Calculated properties

## La5CS4(001) (I4/m)
DFT (r2SCAN) results
remark: on (001), next to C and La
DFT-r2SCAN reaction barrier for N2 dissociation from the adsorbed molecular precursor: 0.28 eV
energy of dissociatively adsorbed N2 with adjacent fragments, using the r²SCAN functional: -1.44 eV

## Sc5Ga2Sb(110) (Cmcm)
r²SCAN+rVV10 results
E_surf: 1.51 J m-2

## paraelectric SBT (I4/mmm)
DFT (r2SCAN) results
D_calc: 8.93 g/cc
energy relative to competing phases: 21 meV/atom
cohesive energy of the solid: 6.00 eV per atom
lab value: SrBi2Ta2O9 (orthorhombic layered perovskite, Cmc21): density = 8.785 g/cm³ (theoretical density from lattice constants)

## MgC20N2F28 (P-1)
hybrid DFT (HSE06) results
theoretical energy gap: 5.06 eV